{"formula": "tetragonal BaCo4Sb2O12", "sg": "I4/m, no. 87", "xc": "r2SCAN+U", "field gradient Vzz (Ba) [×10²¹ V/m²]": 15.9, "field gradient's asymmetry (Ba)": 0.00, "quadrupole coupling size (Ba) [MHz]": 90.7, "highest NQR line (Ba) [MHz]": 45.3, "field gradient Vzz (Co) [×10²¹ V/m²]": 2.15, "field gradient's asymmetry (Co)": 0.92}
{"formula": "monoclinic Ag4Cl6F", "sg": "C2, no. 5", "xc": "r2SCAN+rVV10", "field gradient Vzz (F) [×10²¹ V/m²]": -10.8, "field gradient's asymmetry (F)": 0.75}
{"formula": "Li3Rh2PuS6", "sg": "C2/m", "xc": "DFT (r2SCAN)", "field gradient Vzz (Rh) [×10²¹ V/m²]": 0.37, "field gradient's asymmetry (Rh)": 0.18}
{"formula": "orthorhombic Pt2AlO6", "sg": "Pnnm, no. 58", "xc": "DFT (r2SCAN)", "field gradient Vzz (Al) [×10²¹ V/m²]": 1.03, "field gradient's asymmetry (Al)": 0.99, "quadrupole coupling size (Al) [MHz]": 3.65, "highest NQR line (Al) [MHz]": 0.968}